With r2SCAN, we obtain for TiTaN2 (10-10) (P63/mmc, No. 194) an electron work function of 3.6 eV.

Calculations on ZnIn2SiN4 (Pmn21, No. 31) with DD-RSH-CAM with spin-orbit coupling yield a calculated band-gap energy of 2.6 eV.

With r2SCAN, we obtain for ordered Cd0.5Zn0.5SiP2 (Pc, No. 7) a shear modulus μ of 49 GPa and an elastic modulus of 124 GPa.

With RPBE, we obtain for L10 NiPt (P4/mmm, No. 123) (compare: elements) a volume V from the Hammer–Hansen–Nørskov functional (RPBE) of 13.72 Å³/atom, a RPBE formation energy of -0.105 eV/atom and a highest RPBE on-site magnetic moment of 0.81 Bohr magnetons. In experiments on Pt0.5Ni0.5 (alloy, Fm-3m), the formation enthalpy is -9.264 kJ/mol (298 K, solid solution, from solid Pt and Ni).

Calculations on TlGeCl3 (R3m) with r²SCAN+rVV10 yield an E_f of -1.1 eV/atom.

Calculations on NaCl-type NdN with r2SCAN yield an E_f of -1.6 eV/atom. Experiment gives it a formation enthalpy of -73 kcal/mol (NaCl type).

With r²SCAN+rVV10, we obtain for Rb3LiHf11Te24 (P-1) a calculated band-gap energy of 0.3 eV.

Calculations on MoPo2O7 (P21/c, No. 14) with r2SCAN yield a density of 7.12 g/cm³, an energy relative to competing phases of 1 meV/atom and a cohesive energy per atom of 4.47 eV/atom.